When VGe$_{2}$Sb (#156) is calculated with rev-vdW-DF2, the mean atomic volume is 22.9 Å³ per atom.

When Ga6P3As2Sb (Cm) (+2% biaxial strain in the (010) plane) is calculated with BLYP+D3, the mean atomic volume is 24.5 Å³ per atom.

When CuPt-ordered InGaAs2 (R3m) (+1.5% biaxial strain in the (0001) plane) is calculated with PET-OMat-S (machine-learned potential), the mean atomic volume is 27.4 Å³ per atom.

We ran PET-OMAD-S (machine-learned potential) on Sn$_{7}$Ge (#215) and found that its mean atomic volume is 33.2 Å³ per atom.